Calculated properties

Compound	Space group	System	Functional	Remark	Result
corundum (aluminum(III) oxide)	-	complex of silicon incorporated on the aluminum sublattice and zinc incorporated on the aluminum sublattice, charge +1, C1 symmetry, atom: the defect's Si, with 6 O as neighbours	RPBE at r²SCAN's lattice	-	highest single-atom vibrational wavenumber with all other atoms frozen 540 1/cm
4H-carborundum	-	complex of boron incorporated on the silicon sublattice and boron incorporated on the silicon sublattice, 4H polytype, charge 0, C1 symmetry, atom: the defect's B with the longer distance to its nearest C, with 3 C as neighbours	r²SCAN	-	highest single-atom vibrational wavenumber with all other atoms frozen 754 1/cm; ν̃_E (intermediate-stiffness axis, all other atoms fixed) 741 1/cm; Einstein-oscillator wavenumber ν̃_E for one atom vibrating along its axis of smallest force constant in an otherwise rigid lattice 574 1/cm
diamond (carbon)	-	complex of arsenic on a lattice site and oxygen on a lattice site, charge +1, Cs symmetry, atom: the defect's O, with 2 C and 1 As as neighbours	r²SCAN	-	highest single-atom vibrational wavenumber with all other atoms frozen 875 1/cm; ν̃_E (intermediate-stiffness axis, all other atoms fixed) 828 1/cm; Einstein-oscillator wavenumber ν̃_E for one atom vibrating along its axis of smallest force constant in an otherwise rigid lattice 491 1/cm
zinc-blende CdTe	F-43m	F on Te's site, charge +1, C2v symmetry, atom: the defect's F, with 2 Cd as neighbours	r²SCAN	-	highest single-atom vibrational wavenumber with all other atoms frozen 327 1/cm; ν̃_E (intermediate-stiffness axis, all other atoms fixed) 178 1/cm; Einstein-oscillator wavenumber ν̃_E for one atom vibrating along its axis of smallest force constant in an otherwise rigid lattice 108 1/cm
HfO2	Pca21	C on O's site, charge -2, at a 4-fold site of O, C1 symmetry, atom: the defect's C, with 4 Hf as neighbours	r²SCAN	-	highest single-atom vibrational wavenumber with all other atoms frozen 819 1/cm; ν̃_E (intermediate-stiffness axis, all other atoms fixed) 713 1/cm; Einstein-oscillator wavenumber ν̃_E for one atom vibrating along its axis of smallest force constant in an otherwise rigid lattice 671 1/cm
β-Ga2O3	C2/m	Be on Ga's site next to Sn on Ga's site, charge 0, at a 4-fold site of Ga and a 6-fold site of Ga, Cs symmetry, atom: the defect's Be, with 4 O as neighbours	PBEsol at r²SCAN's lattice	-	highest single-atom vibrational wavenumber with all other atoms frozen 714 1/cm
3C-gallium monophosphide	-	phosphorus on the gallium site, charge +1, Td symmetry, atom: the defect's P, with 4 P as neighbours	r²SCAN	the cell may be too small	highest single-atom vibrational wavenumber with all other atoms frozen 287 1/cm; ν̃_E (intermediate-stiffness axis, all other atoms fixed) 285 1/cm; Einstein-oscillator wavenumber ν̃_E for one atom vibrating along its axis of smallest force constant in an otherwise rigid lattice 283 1/cm
zinc-blende indium monophosphide	-	complex of oxygen incorporated on the phosphorus sublattice and phosphorus on the indium site, charge +1, C3v symmetry, atom: the defect's P, with 3 P as neighbours	r²SCAN	further local modes may be missing	highest single-atom vibrational wavenumber with all other atoms frozen 292 1/cm; ν̃_E (intermediate-stiffness axis, all other atoms fixed) 291 1/cm; Einstein-oscillator wavenumber ν̃_E for one atom vibrating along its axis of smallest force constant in an otherwise rigid lattice 266 1/cm
diamond cubic Si	Fd-3m	Pt on Si's site next to interstitial Li, charge +1, C3v symmetry, atom: the defect's Li, with 9 Si and 1 Pt as neighbours	PBEsol at r²SCAN's lattice	the ground state's spin is unsure	Einstein frequency along the stiffest axis (all other atoms fixed, 64-site supercell, single k-point) 422 1/cm
wurtzite AlN	P63mc	B on Al's site next to C on N's site, charge -1, Cs symmetry, atom: the defect's C, with 1 B and 3 Al as neighbours	r²SCAN	-	highest single-atom vibrational wavenumber with all other atoms frozen 769 1/cm; ν̃_E (intermediate-stiffness axis, all other atoms fixed) 714 1/cm; Einstein-oscillator wavenumber ν̃_E for one atom vibrating along its axis of smallest force constant in an otherwise rigid lattice 689 1/cm
hafnium zirconate	Pc, monoclinic	complex of aluminum incorporated on the zirconium sublattice and nitrogen incorporated on the oxygen sublattice, polar orthorhombic phase, Hf and Zr in alternate (001) planes, charge +1, at a 3-fold site of O, C1 symmetry, atom: the defect's Al, with 4 O and 1 N as neighbours	r²SCAN	-	highest single-atom vibrational wavenumber with all other atoms frozen 530 1/cm; ν̃_E (intermediate-stiffness axis, all other atoms fixed) 420 1/cm; Einstein-oscillator wavenumber ν̃_E for one atom vibrating along its axis of smallest force constant in an otherwise rigid lattice 303 1/cm
m-zirconium(IV) oxide	-	complex of interstitial oxygen and interstitial oxygen, charge +1, at a 3-fold site of O, C1 symmetry, atom: the defect's O with the longer distance to its nearest O, with 1 O and 3 Zr as neighbours	r²SCAN	-	highest single-atom vibrational wavenumber with all other atoms frozen 688 1/cm; ν̃_E (intermediate-stiffness axis, all other atoms fixed) 432 1/cm; Einstein-oscillator wavenumber ν̃_E for one atom vibrating along its axis of smallest force constant in an otherwise rigid lattice 337 1/cm
BN	F-43m	C on B's site next to C on B's site, charge 0, C2v symmetry, atom: one of the defect's two C, with 3 N and 1 C as neighbours	r²SCAN	-	highest single-atom vibrational wavenumber with all other atoms frozen 1054 1/cm; ν̃_E (intermediate-stiffness axis, all other atoms fixed) 1043 1/cm; Einstein-oscillator wavenumber ν̃_E for one atom vibrating along its axis of smallest force constant in an otherwise rigid lattice 809 1/cm
bixbyite In2O3	Ia-3	Mg on In's site next to N on O's site, charge +2, C1 symmetry, atom: the defect's Mg, with 5 O and 1 N as neighbours	r²SCAN	-	highest single-atom vibrational wavenumber with all other atoms frozen 410 1/cm; ν̃_E (intermediate-stiffness axis, all other atoms fixed) 338 1/cm; Einstein-oscillator wavenumber ν̃_E for one atom vibrating along its axis of smallest force constant in an otherwise rigid lattice 330 1/cm
cubic Y2O3	Ia-3	Si on Y's site next to a vacancy of O, charge -3, C1 symmetry, atom: the defect's Si, with 1 O and 4 Y as neighbours	r²SCAN	-	highest single-atom vibrational wavenumber with all other atoms frozen 438 1/cm; ν̃_E (intermediate-stiffness axis, all other atoms fixed) 230 1/cm; Einstein-oscillator wavenumber ν̃_E for one atom vibrating along its axis of smallest force constant in an otherwise rigid lattice 201 1/cm
Si2N2O	Cmc21	F on O's site next to a vacancy of Si, charge -1, C1 symmetry, atom: the defect's F, with 1 Si as neighbours	HSE06 at r²SCAN's lattice	-	highest single-atom vibrational wavenumber with all other atoms frozen 727 1/cm